Crystal & Space group & System & Method & Remark & Result \\
\hline
calcium scandium zirconium oxide CaSc2ZrO6 & No. 146 & pressurized to 2.5 GPa & DFT (r2SCAN) & - & a 5.456 Å; lattice parameter c 14.34 Å; ρ 4.276 g/cc; mean distance to the closest neighbouring atom 2.074 Å; smallest first-neighbour distance of oxygen 2.029 Å; maximum first-shell O–neighbour separation r_max 2.456 Å \\
bismuth antimonide (BiSb) & No. 160 & - & SevenNet-0 (machine-learned potential) & without LO-TO splitting & maximum zone-center phonon frequency (no LO-TO splitting) 96 cm^-1 \\
MgGa2Se3Te & No. 1 & - & rMS-RPBEl & - & cell volume per atom 28.5 A^3/atom \\
Sr4O3 & P-43m & - & DFT (LDA) & - & cell volume per atom 24.7 A^3/atom \\
K2HSI & No. 11 & - & DFT (LDA) & - & formation energy from the elements -1.34 eV per atom \\
indium gallium aluminum nitride In3GaAlN5 & No. 160 & - & PBEsol0+SOC & - & cell volume per atom 13.3 A^3/atom \\
ZnCd3SSe2Te & No. 38 & - & PET-OMat-S+D3(BJ) (machine-learned potential) & - & maximum phonon frequency at Γ (simulation cell) 241.6 cm^-1; mixing energy relative to Cd4SSe2Te and Zn4SSe2Te in the Amm2 structure 40.67 meV per atom \\
PtMnSe4 & P2/m & - & r²SCAN+rVV10 & not the ground state & formation energy from the elements -0.55 eV per atom \\
intermetallic WNbMo4 & No. 164 & - & hybrid DFT (HSE06) & - & G_VRH 129.6 GPa; isotropic Young's modulus in the Voigt–Reuss–Hill (VRH) scheme 336.1 GPa; C11 439.2 GPa; C12 190.8 GPa; C13 205.2 GPa; C33 400.6 GPa \\
CuInSiS4 & No. 82 & - & optB88-vdW & - & lowest optical-branch frequency at the BZ center (negative for an imaginary mode) 71.28 cm^-1 \\
Cs2HfF6 & P-3m1 & - & DFT (PBEsol) & - & formation energy from the elements -3.45 eV per atom \\
intermetallic Mo5W & No. 12 & in the Mn5W lattice & DFT (PBEsol) & - & calculated VBM–CBM gap 0.00 eV \\
BaZnAsH & P4/nmm & - & DFT (PBEsol) & without LO-TO splitting & maximum zone-center phonon frequency (no LO-TO splitting) 838 cm^-1 \\
Na2PbSe2O8 & No. 166 & - & DFT (PBEsol) & - & hole effective mass (harmonic mean over directions) 2.059 m_0; G_VRH 7.53 GPa; isotropic Young's modulus in the Voigt–Reuss–Hill (VRH) scheme 21.42 GPa; C11 67.98 GPa; C12 37.62 GPa \\
K2ZnGeCl6 & No. 146 & - & hybrid DFT (HSE06) & without LO-TO splitting & maximum zone-center phonon frequency (no LO-TO splitting) 344 cm^-1 \\
CsRb3Te2 & P-4m2 & - & DFT (PBEsol) & - & C13 8.41 GPa; C33 20.11 GPa; C44 4.66 GPa; Voigt-Reuss-Hill Poisson ratio ν_VRH 0.317; longitudinal sound speed in the polycrystalline material 2.359 km s⁻¹; transverse acoustic velocity v_T in polycrystalline form 1.221 km s⁻¹ \\
Hf2ZrGa3Al6 & Fmmm & - & MS-PBEl & - & DOS near E_F (about ±0.4 eV) 0.311 states/eV per atom; mixing energy relative to HfGaAl2 and ZrGaAl2 in the I4/mmm structure -0.49 meV per atom \\
Ba2La4S7O & No. 160 & - & DFT (PBEsol) & - & formation energy from the elements -2.24 eV per atom \\
yttrium gallium germanide YGa2Ge2 & No. 164 & in the YAl2Ge2 lattice & hybrid DFT (HSE06) & - & DOS near E_F (about ±0.2 eV) 0.284 states/eV per atom \\
rubidium lithium antimonide Rb2LiSb & No. 216 & - & GW (G0W0@HSE06) & - & calculated VBM–CBM gap 1.90 eV \\
BaCaIr2N2 & P-4m2 & - & DFT (r2SCAN) & - & cell volume per atom 18.6 A^3/atom \\
hafnium aluminum carbide HfAlC2 & No. 123 & +2.4% axial strain in the [001] direction & hybrid DFT (HSE06) & - & DOS near E_F (about ±0.2 eV) 0.508 states/eV per atom; average v_F 4.716 10⁵ m/s; elastic strain energy 6.378 meV per atom; applied uniaxial stress (σ > 0 for tension) 7.013 GPa \\
yttrium lutetium vanadium selenide YLuV2Se8 & No. 82 & (001) biaxial strain, ε_∥ = +1.5%, ε_⊥ = 0 & hybrid DFT (HSE06) & - & calculated minimum direct energy gap 0.910 eV \\
LiCu3SSe & No. 156 & - & r²SCAN+SOC & - & calculated minimum direct energy gap 1.050 eV \\
SrYGa2 & Amm2 & - & MS2 & - & average v_F 2.778 10⁵ m/s \\
intermetallic Mn4Pd3Fe & No. 123 & - & DFT (r2SCAN) & - & lowest optical-branch frequency at the BZ center (negative for an imaginary mode) 82.51 cm^-1 \\
In2Al4As3PSb2 & C2 & - & optB88-vdW & doubtful: it includes the strain energy of another functional's geometry & mixing energy relative to InAl2P2Sb and InAl2As2Sb in the Imm2 structure -0.424 meV per atom \\
Ta2MoNi & P4/mmm & - & PET-OMat-S (machine-learned potential) & - & cell volume per atom 15.7 A^3/atom \\
mohite (dicopper tin trisulfide) & - & uniaxial [001] strain of +1%, laterally clamped & HISS & - & calculated VBM–CBM gap 1.39 eV \\
Ag4In & C2/m & - & SCAN & doubtful: it includes the strain energy of another functional's geometry & formation energy from the elements -0.04 eV per atom \\
Al4P3Sb & No. 38 & - & TASK & - & calculated VBM–CBM gap 1.14 eV \\
intermetallic CoWMo6 & No. 12 & - & EAM (force field) & not the ground state & Debye temperature from elastic wave velocities 426.1 K \\